Computed values

According to DFT (r2SCAN), a H interstitial in LaNi5As3 in Cmcm has a change in total magnetization of the cell upon insertion of one H atom of 0.00 μB.
At the DFT (r2SCAN) level, a H interstitial in Sr2Au3As in Fmmm shows a change in total magnetization of the cell upon insertion of one H atom of 0.00 μB.
According to DFT (r2SCAN), interstitial H in Sc2CoGa8 in P4/mmm has a change in total magnetization of the cell upon insertion of one H atom of 0.00 μB.
At the DFT (r2SCAN) level, a H interstitial in TiCu2P in I41/amd shows a change in total magnetization of the cell upon insertion of one H atom of 0.00 μB.
According to DFT (r2SCAN), interstitial H in ZrPdIn2 in Cmcm has a change in total magnetization of the cell upon insertion of one H atom of 0.00 μB.
At the DFT (r2SCAN) level, a H interstitial in TaMoC in C2/m shows a change in total magnetization of the cell upon insertion of one H atom of 0.00 μB.
At the DFT (r2SCAN) level, a H interstitial in SrPt2In5 in Immm shows a change in total magnetization of the cell upon insertion of one H atom of 0.00 μB.
At the DFT (r2SCAN) level, a H interstitial in SrNi5As3 in Cmcm shows a change in total magnetization of the cell upon insertion of one H atom of 0.00 μB.